Calculations on the (11-20) facet of Cu6Al (space group R-3m, No. 166) (t_film = 3.9 Å) with hybrid DFT (HSE06) (remark: doubtful: it includes the strain energy of another functional's geometry) yield a surface energy of 1.41 J/m². Calculations on neutral In on the P site (InP) (site 4 of 4) in In7P4As2Sb (space group Cm, No. 8) (42-atom supercell, referenced to the pure elements) with DFT (r2SCAN) yield a formation energy of 2.24 eV. Calculations on the (11-20) facet of GaAlAs2 (space group P-3m1, No. 164) (t_film = 11.2 Å) with r²SCAN+rVV10+SOC yield a work function of 5.64 eV. With DFT (PBEsol), we obtain for a neutral Ti-site vacancy (VTi) (site 2 of 2) in HfTi2N3 (space group P-1, No. 2) (cell size N_atoms = 24) a density of states within about 0.4 eV of the Fermi level of 0.351 states/eV per atom.